Task: estimate the ωB97X-D3(BJ) result for the transition state of the gas-phase ligand exchange Ru(CH2CHCH2)2(cod) + SiH2Cl2 → Ru(CH2CHCH2)(cod)Cl + SiH2ClCH2CHCH2 (singlet path; cod: 1,5-cyclooctadiene).
Answer: bond-breaking Ru···C distance 2.31 Å, MBO(Ru–C) for the breaking bond 0.71, bond-breaking Si···Cl distance 2.15 Å, MBO(Si–Cl) for the breaking bond 0.85, length of the developing ruthenium–chlorine bond 2.53 Å and Mayer bond index for the forming Ru-Cl bond 0.44

Task: estimate the GGA-PBEsol result for a supported Bi_2 cluster on SiC(0001) (4H polytype, one terminal H on every top Si site) (prior to any reaction with the substrate) (remark: the same calculation in r2SCAN+rVV10 missed its lab check).
Answer: heaped or upright minus flat-lying energy difference 0.00 eV

Task: estimate the PBEsol on r2SCAN geometries result for interstitial Hf in amorphous Ir45Ta55 (relaxation started from the biggest holes in the network, averaged over sites) (remark: the same calculation in r2SCAN missed its lab check; a learned potential made the glass; single hops understate the barrier to diffusion).
Answer: lowest barrier for a single hop 1.36 eV

Task: estimate the r2SCAN on HSE06 geometries result for Ti on Hf's site in HfSiO4 in I41/amd (charge -1, spin 1/2, about D2d symmetry, nucleus: Si with 4 O at 1.61 to 1.63 Å, 2.97 Å from the atom with the most spin, mean of 2 alike) (remark: the isotropic part lacks core polarization).
Answer: ²⁹Si isotropic hyperfine coupling constant -0.76 MHz and anisotropic ²⁹Si hyperfine constant b (A∥ = a + 2b) -0.54 MHz